Simulation summary

* ZrMoRu₂As₂ (P2₁/m): r²SCAN density 9.59 g/cm^3, formation energy ΔEcp relative to the most competing phases 44 meV/atom, cohesion energy 5.50 eV/atom, electronic DOS g(EF) 0.42 per eV per atom
* CuMgO₂ (C2/m): r²SCAN calculated band-gap energy 1.38 eV
* rocksalt thorium mononitride: r²SCAN density 11.83 g/cm^3, formation energy ΔEcp relative to the most competing phases -94 meV/atom, cohesion energy 7.09 eV/atom, electronic DOS g(EF) 0.51 per eV per atom [lab value: density 11.9 g/cm³, cohesive energy 7.39 eV per atom (heats of formation)]
* layer of platinum on the (0001) face of ruthenium: PBE d-band center εd -2.70 eV, minimum energy change for swapping with a second-layer atom 0.61 eV, residual of OH from the linear scaling relationship (LSR) 0.04 eV, ORR overpotential 0.691 V, overpotential for HER 0.13 V
* ordered BaSe₀.₅S₀.₅ (R3̄m): HSE calculated band-gap energy 2.93 eV
* RbAlF4 (P4/mbm): r²SCAN density 3.81 g/cm^3, formation energy ΔEcp relative to the most competing phases -19 meV/atom, cohesion energy 4.95 eV/atom
* Ga₃InAs₄ strained by +1% and capped with Ga₄PSb₃, cation layer first: GGA-PBEsol absolute barrier strain 2.00 %
* CaMg₂Cl₆ (R3̄), (0001) surface plane: r²SCAN+rVV10 surface formation energy 0.09 J/m2
* Na2NiO2 (Cmc21): r²SCAN density 3.90 g/cm^3, formation energy ΔEcp relative to the most competing phases -54 meV/atom, cohesion energy 3.88 eV/atom
* M-type lutetium tantalate: r²SCAN density 9.82 g/cm^3, formation energy ΔEcp relative to the most competing phases -60 meV/atom, cohesion energy 7.46 eV/atom [lab value: LuTaO4 (phase not stated): density 9.75 g/cm³]
* BaOs₂SiP (I4mm): GGA-PBE magnetic moment 0.00 μB per atom
* LaNi₂Th₂N₅ (Immm): r²SCAN density 9.50 g/cm^3, formation energy ΔEcp relative to the most competing phases -5 meV/atom, cohesion energy 6.10 eV/atom, electronic DOS g(EF) 0.30 per eV per atom